Computed values

Crystal	Case	Method	Remark	Stable charge with the Fermi level at the VBM of GaAs [e]	Stable charge with the Fermi level at the CBM of GaAs [e]
an As vacancy near the interface of pseudomorphic Al0.25Ga0.75As on GaAs(001)	3.5 Å into the GaAs from interface 1, at a site bonded to 4 Ga	HSE06 hybrid DFT	one site in one model; shallow levels aren't counted; the defect moves or rebonds away from this site	1	-3
phosphorus vacancy in the vicinity of the interface between a pseudomorphic In$_{0.5}$Ga$_{0.5}$P layer and GaAs(001)	0.7 Å into the In0.5Ga0.5P from interface 1, at a site bonded to 3 Ga + 1 In	HISS	one site in one model; shallow levels aren't counted; includes a wider rearrangement of the stack	1	-3
As dangling bond (backed by two Ga and one As) with Se in place of the As near the interface of Al2O3 on As-terminated GaAs(001)	1.2 Å into the GaAs from interface 2, the lower As-terminated (001) face of GaAs against Al2O3	r2SCAN meta-GGA	one site in one model; shallow levels aren't counted	0.00	-2